Computed values

Within r²SCAN on HSE06 geometries, the C_Al-N_O complex in corundum (alumina) (charge +1, spin 1/2, about C1 symmetry, nucleus: O with 4 Al at 1.84 to 2.03 Å, 2.79 Å from the atom with the most spin) (remark: this charge is never the stable one) is found to have an electric quadrupole interaction constant eQV_zz/h of O-17 of 2.53 MHz and a Voronoi atomic spin population ρ of 0.023 electrons.
Within rev-vdW-DF2, atomic H on I-precovered Ru(0001) (5.9 I/nm²) (lateral cell area: 1.02 nm²) is found to have an adsorbate net charge from Bader charge analysis of -0.24 e, an adsorbate-induced work function change of 0.03 eV and a highest harmonic wavenumber of the adsorbate of 1240 cm⁻¹.
Within RPBE, C at the Σ3 (112)[1-10] symmetric tilt grain boundary in fcc Rh (one solute atom per 0.71 nm²) (remark: only its sign in r2SCAN was checked against measurements) is found to have a solute-induced change in the work of separation per solute atom in the Rice-Wang model, lowest-energy site on either fracture surface (negative = embrittling) of -0.67 eV.
Within DD-r²SCAN, W on In's site next to a vacancy of Zn in InGaZnO4 (P2/m) (with its cations ordered, in its lowest form at each charge) (remark: the supercell may bias an open shell's anisotropy; not checked against measurements) is found to have a P_min (q = 0), lowest principal value of the elastic dipole tensor P_ij (P > 0 for expansion) of -6.7 eV, an intermediate eigenvalue of the elastic dipole tensor in charge state 0 (positive for lattice expansion) of -5.7 eV and a P_1 in the 0 charge state (elastic dipole principal values ordered P_1 ≥ P_2 ≥ P_3, positive for dilatation of the crystal) of -0.3 eV.
the elementary step CHCO* + * → CH* + CO* on Mo(110) was studied in RPBE//rev-vdW-DF2 (remark: not checked against measurements), where its reaction energy for separately adsorbed reactants and products equals -0.28 eV.
Within r²SCAN on HSE06 geometries, the point defect V_Hf in hafnium oxide (Pca2₁) (charge -1, spin 1/2, about C1 symmetry, nucleus: Hf with 7 O at 2.02 to 2.40 Å, 2.4 Å from the atom with the most spin) (remark: the state is in doubt; the electron may be partly the host's own; the isotropic part lacks core polarization) is found to have a Hf-177 isotropic HFCC of -5.54 MHz and a dipolar ¹⁷⁷Hf hyperfine coupling constant T (A∥ = a_iso + 2T) of 1.19 MHz.
the RuOBr₂⁻ + Br dissociation channel of electron attachment to an isolated RuOBr₃ molecule was studied in ωB97M-V//ωB97X-D3(BJ) (remark: not checked against measurements), where its thermochemical reaction threshold ΔE(0 K) equals -1.52 eV.
Within DD-r²SCAN, the point defect Si_C in zincblende silicon carbide (ground-state structure at each charge state q) (remark: not checked against measurements) is found to have a relaxation volume ΔV_rel of the 0 charge state of 15.6 Å³, a biaxial strain coefficient of the formation energy, (001) plane, tensile strain positive, charge state q = 0 of -308 meV/% and a strain coefficient of the formation energy for uniaxial stress along [110], tension positive, charge state q = 0 of -164 meV/%.
Within scalar-relativistic r²SCAN, a free pair of neutral krypton atoms (lowest electronic state found, relative to the separated-atom limit) (remark: this method missed its lab check on noble gases' repulsion below 80 eV) is found to have a pair interaction energy at an interatomic distance of 1.3 Å of 64.82 eV, a pair interaction energy at an interatomic distance of 1.4 Å of 47.75 eV, a pair interaction energy at an interatomic distance of 1.5 Å of 35.72 eV, a pair interaction energy at an interatomic distance of 1.6 Å of 27.20 eV, a pair interaction energy at an interatomic distance of 1.8 Å of 15.31 eV and a pair interaction energy at an interatomic distance of 2 Å of 8.530 eV.
CH₃CCH on MnP-type RhSi(011), Si-terminated, in the b < a < c axis setting was studied in detailed balance with unit sticking on optB88-vdW//rev-vdW-DF2 (remark: the same calculation in rev-vdW-DF2 missed its lab check on binding energies), where its log10 k_des(200 °C) in s⁻¹ equals -3.3, its log10 k_des(300 °C) in s⁻¹ equals 0.4 and its log10 k_des(400 °C) in s⁻¹ equals 2.9.
Within r²SCAN+rVV10, Be-doped rock-salt MgO (4 Be replacing Mg in 16 formula units) (one special quasirandom structure, (111) epitaxial film, biaxial misfit strain -1%, P1) (remark: not checked against measurements; for one orientation of the dopants) is found to have an ECoN(Mg) of 5.8, a largest deviation of Mg from its ideal lattice site of 0.23 Å and a largest deviation of O from its ideal lattice site of 0.30 Å.
Within HSE06-D3(BJ)//r²SCAN+rVV10, the reaction Zn(NMe2)* + F* → Zn vacancy + ZnF(NMe2)(g) at a top Zn atom (originally bonded to 4 F and 1 O) on fluorinated wurtzite ZnO(10-10), with 11.9 F per nm² (1.34 nm² cell) (remark: not checked against measurements; the surface is metastable, as it has a lower form) is found to have an energy cost of releasing the etch product from the surface into the gas phase of 3.09 eV.
Within rev-vdW-DF2, substitutional Sn on the Se site in freestanding InSe monolayer (remark: not checked against measurements) is found to have a formation energy when neutral (from α-Sn and solid Se) of 2.41 eV.
Within r²SCAN, a Ga atom (neighbours O at 1.80, 1.84, 1.89 and 1.91 Å; nearest metal Ga at 2.88 Å; 3.98 Å from the defect) at interstitial H (charge 0; as H on metal; nearest metals Zn at 1.9 Å, Ga at 1.9 Å, Ga at 2.2 Å, Ga at 2.9 Å and Zn at 2.9 Å) in non-crystalline Ga-Zn oxide of metal composition Ga:Zn = 5:1 (remark: a learned potential made the glass; this method's Ga and In couplings were 30 to 70% too small in two measured radicals; the isotropic part lacks core polarization; this form is never the stable one in HSE06) is found to have an isotropic hyperfine parameter for ⁶⁹Ga of 36.6 MHz, a principal hyperfine parameter A_ii(⁶⁹Ga), smallest by absolute value of 31.6 MHz, a principal ⁶⁹Ga HFCC (middle in magnitude) of 32.0 MHz and a principal ⁶⁹Ga hyperfine coupling constant of largest magnitude of 46.3 MHz.
F-43m 3C-SiC with 1.56% Bi occupancy of the C site (7.6×10²⁰ cm⁻³) (neutral dopants in a periodic supercell, undoped r2SCAN lattice parameters, without SOC) was studied in HSE06 on r²SCAN geometries (remark: not checked against measurements), where its shift of the lowest split CBM level upon doping equals -0.420 eV, its spectral weight of the lowest level formed by splitting of the conduction band edge E_c equals 31 %, its E(2nd-lowest split CBM level, doped) − E_CBM(undoped) equals 0.033 eV and its spectral weight of the second-lowest level of the split conduction band edge equals 66 %.
A Zn atom (bonded to 5 O; 3.44 Å from the defect) at an O vacancy holding one H (charge -1; as H on metal; the missing O was bonded to 1 In, 1 Ga and 2 Zn; nearest metals Zn at 1.6 Å, In at 1.6 Å, Zn at 2.1 Å, Zn at 2.4 Å and Ga at 2.9 Å) in amorphous oxide with a metal composition of In:Ga:Zn = 1:1:4 was studied in r²SCAN (remark: such values missed their lab check; a learned potential made the glass; it may ionize in a larger cell; metals trap two of the electrons, and in HSE06 such forms are almost never as stable as charge +1; the sign means little, as η is near 1), where its ⁶⁷Zn NQCC (C_Q) equals 22.3 MHz and its η (EFG) equals 0.92.